Calculated properties

Compound  Symmetry  Method  Result  observed
Cs2TlWF6  Fm-3m  r2SCAN+U  density-of-states mass of conduction electrons 1.4 m_e; effective density of states in the conduction band at 300 K 4.1e+19 per cm³; spacing of the two lowest conduction bands in the spin channel of the CBM 0.65 eV; absolute energy difference between the majority- and minority-spin conduction band edges 0.20 eV; effective mass of a hole (m*h) 28 m_e; valence-band density-of-states effective mass 24 m_e  -
Cs3LiU2Se6  C2/m  HSE06  calculated energy band gap 2.13 eV  -
SrCuF6  P-1  r2SCAN + SOC  orbital contribution to the Cu magnetic moment with spins oriented along [1 0.61 0.82] 0.010 Bohr magnetons; orbital contribution to the Cu magnetic moment with spins oriented along [1 −0.05 −0.90] 0.037 Bohr magnetons  -
BaTaO2N  P4mm  r2SCAN + SOC  r2SCAN+SOC band gap 1.75 eV  BaTaO2N (perovskite, Pm-3m): optical gap 1.9 eV (powder, from absorption onset wavelength, diffuse reflectance)
C17H12FNO3  P21  r2SCAN+rVV10  calculated minimum direct energy gap 3.04 eV  -
MgPd3Al2  P4/mmm  r2SCAN  4d-projected local density of states at the Fermi level per eV per palladium atom 0.20; 3p-projected local density of states at the Fermi level per eV per aluminum atom 0.32  -
1T-TaTe2  P-3m1  r2SCAN+rVV10  density of states at the Fermi level with spin-orbit coupling 0.60 per eV per atom  -
Y3Te4  Pbam  HSE06  calculated fundamental gap including spin–orbit effects 0.00 eV  -
Ba2OS  R-3m  HSE06  calculated minimum direct energy gap 3.18 eV; calculated fundamental gap including spin–orbit effects 3.00 eV  -
Ba2CuF7  C2/c  r2SCAN  average Bader charge of Ba 1.74 e; average Bader charge of Cu 1.59 e; average Bader charge of F -0.72 e  -
Pt5GaSn  P4/mmm  r2SCAN  calculated fundamental gap including spin–orbit effects 0.00 eV  -
La2PdAgAs2O2  P-4m2  r2SCAN  2p-projected local density of states at the Fermi level per eV per oxygen atom 0.061  -
wurtzite MgTe  -  r2SCAN+rVV10  Pugh ratio (K/G) 3.03; longitudinal wave speed cL 3.83 km s⁻¹; transverse acoustic velocity 1.84 km s⁻¹; mean sound speed 2.06 km s⁻¹; T_Debye 191 K; minimum lattice thermal conductivity κ_min 0.40 W m-1 K-1  -
K2LiInMo3O12  P21  r2SCAN  formation energy per atom -2.21 eV/atom  -
Ba2SnS4  P21/c  r2SCAN+rVV10  zz component of the Sn electric-field-gradient tensor in its principal axis system -4.16 ×10²¹ V/m²; EFG asymmetry parameter η at the Sn site 0.26  -
La4SbAsSe2  P2/m  r2SCAN+rVV10  bare Drude plasma energy 3.70 eV; minimum Drude plasma frequency over polarization directions 3.57 eV; energy of the lowest-lying plasmon 1.37 eV; energy width of the transparent range above the plasmon 0.31 eV; solar absorptivity of the opaque material 61 %; visible light transmittance of a 10 nm film 56 %  -